| formula | space group | case | method | remark | result |
|---|---|---|---|---|---|
| Hf₃S₄Se₂ | P31m | neutral sulfur interstitial (Sᵢ), supercell size: 27 atoms | v2-sregTM | - | calculated widest gap near the Fermi level 1.087 eV; calculated gap between filled and empty levels 1.087 eV |
| Ca₂MgAsSb | Cmc2₁ | - | DFT (PBEsol) | - | formation energy -0.99 eV/atom |
| romarchite (SnO) | - | tin-site yttrium (YSn), sublattice concentration 1/16 | DFT (PBEsol) | doubtful: it includes the strain energy of another functional's geometry | substitution energy -3.46 eV |
| CoAgCu₂(112̄0) surface | R3m | film 7.8 angstroms in thickness | r2SCAN meta-GGA | - | surface energy 1.36 J/m2 |
| VCo4Ni | C2/m | - | r2SCAN meta-GGA | doubtful | volume 11.0 Å³/atom |
| Ru2Ni3Al5 | Cmmm | - | DFT (PBEsol) | without LO-TO splitting | highest zone-center phonon frequency 396 cm-1 |
| La2Ir4ZnGe3 | P-4m2 | neutral N interstitial, 30-atom cell, from the pure elements | vdW-DF3-opt2 | doubtful: it includes the strain energy of another functional's geometry | formation energy 0.63 eV |
| ZnAlGaSe₄ | Imma | - | GAM | - | shear modulus (Hill average) 24.97 GPa; Young's modulus (Hill average) 64.76 GPa; highest zone-centre vibration of the computed cell 306.5 cm⁻¹; energy of mixing from ZnGa2Se4 and ZnAl2Se4 in the Fd-3m structure 2.524 meV/atom; Poisson's ratio (Hill average) 0.296; longitudinal speed of sound in a polycrystal 4.204 km/s |
| BaLaTe2 | P4/mmm | Se substituting for Te (next to 4 Ba and 2 La), 1 in 16 | HSE06 hybrid DFT | - | substitution energy -0.55 eV |
| MgPdGa | P-62m | (10-10) surface, 14.9 Å film | HSEsol | - | work function 4.29 eV |
| LiSb₃O₈ | P2₁/c | lithium-site palladium (PdLi), sublattice concentration 1/4 | AM05 | doubtful: it includes the strain energy of another functional's geometry | substitution energy 4.86 eV |
| TiRu₄Si₂Ge | Pmmm | - | mBEEF | - | formation energy -0.69 eV/atom |